Simulation summary

At the rev-vdW-DF2 level, one As dopant at a first-layer W lattice site of the W(100) slab (remark: metastable, as the impurity lies lower away from the site) shows a height h of As above the top atoms of the bare surface of 0.03 angstrom, an off-center displacement of As of 0.22 angstrom, a nearest-neighbor As–W distance of 2.70 angstrom, a net Bader charge of As of -0.58 e and a maximum displacement of the host atoms of 0.30 angstrom.
At the r2SCAN-D4//ωB97X-D3(BJ) level, the gas-phase dissociative electron attachment e⁻ + CF2=CH → CF2⁻ + CH (parent molecule: 2,2-difluorovinyl radical) (remark: not checked against measurements) shows a 0 K thermochemical threshold energy of 4.95 eV.